DFT results

DFT-r2SCAN run on tetragonal Pt3IrCa2Si4 (space group No. 115) finished: density of states within about 0.4 eV of the Fermi level = 0.335 states/eV per atom
DFT-r2SCAN run on monoclinic Bi3Te2Se2 (space group No. 12), (110) face, 12.5 Å film finished: density of states within about 0.2 eV of the Fermi level = 0.311 states/eV per atom
DFT-r2SCAN run on trigonal GaIn2N3 (space group No. 164), (10-10) face, 5.5 Å film finished: theoretical band gap = 0.00 eV
DFT-PBEsol run on La2CrAl3 (space group P63/mmc), Mo substituting for Cr, 1 in 6 finished: substitution energy = -0.27 eV
DFT (LDA) run on RuPdGa2 (space group Fm-3m) finished: density of states within about 0.4 eV of the Fermi level = 0.448 states/eV per atom
DFT-HSE06 run on LaTa4O12 (space group Im-3m), neutral La interstitial, 34-atom cell finished: density of states within about 0.4 eV of the Fermi level = 0.123 states/eV per atom
PET-OMat-S (machine-learned potential) run on trigonal Ni2Fe7 (space group No. 164), (0001) face, 7.3 Å film finished: surface energy = 2.66 J/m2
HISS+SOC run on monoclinic CdSbO2Cl (space group No. 11), (010) face, 8.0 Å film finished: theoretical smallest direct gap = 3.955 eV
DFT-r2SCAN run on monoclinic Sc8P3S4 (space group No. 12), point defect v(Sc)[0] (next to 3 P and 3 S), 30-atom cell, from the pure elements finished: formation energy = 3.15 eV
SevenNet-l3i5 (machine-learned potential) run on hexagonal PdTiGe (space group No. 187) finished: formation energy = -0.62 eV/atom
PET-MAD-S 1.6 (machine-learned potential) run on trigonal Al3GaP2As2 (space group No. 156) finished: formation energy = -0.61 eV/atom
DFT-HSE06 run on tetragonal Ag2PtPdK10O4 (space group No. 139) (remark: doubtful: it includes the strain energy of another functional's geometry) finished: formation energy = -0.67 eV/atom
DFT-r2SCAN run on trigonal Al3Cu3Ir2 (space group No. 156) finished: density of states within about 0.4 eV of the Fermi level = 0.356 states/eV per atom
PBEsol+D3(BJ) run on tetragonal ordered InP0.5As0.5 (space group No. 123), (110) face, 13.9 Å film (remark: doubtful: it includes the strain energy of another functional's geometry) finished: surface energy = 0.81 J/m2
DFT-r2SCAN run on Np2Pd2In (space group P4/mbm), (100) surface, 3.8 Å film (remark: not the ground state) finished: work function = 2.75 eV
DFT-PBEsol run on ZrTa3Pt2Ge4 (space group Cm) finished: formation energy = -0.47 eV/atom
HISS run on tetragonal Ga6CoBa (space group No. 123) finished: bulk modulus = 76 GPa
TM run on monoclinic RuLaCa2O6 (space group No. 7), point defect Sr(Ca) (6-fold site), 1 in 8 (remark: not the ground state) finished: net spin moment of the cell = 12 μB, largest spin moment on one atom = 1.995 μB
DFT-r2SCAN run on monoclinic CuBiO2 (space group No. 12) finished: volume = 17.3 Å³/atom
HSEsol run on hcp Ru (space group P63/mmc), (10-11) surface, 10.2 Å film (remark: doubtful: it includes the strain energy of another functional's geometry) finished: surface energy = 3.62 J/m2
SevenNet-0 (machine-learned potential) run on tetragonal CrHf2Si2 (space group No. 127), (100) face, 6.4 Å film finished: surface energy = 2.49 J/m2
r2SCAN+D3(BJ) run on cubic IrCaNaH6 (space group No. 216), point defect Ir(Na)[0], 72-atom cell, from the pure elements (remark: doubtful: it includes the strain energy of another functional's geometry) finished: formation energy = 4.94 eV
HSE12 run on hexagonal RuO3 (space group No. 182), (11-20) face, 4.7 Å film (remark: doubtful) finished: theoretical band gap = 0.78 eV
PBE0@PBE run on InS, sheet finished: theoretical band gap = 3.25 eV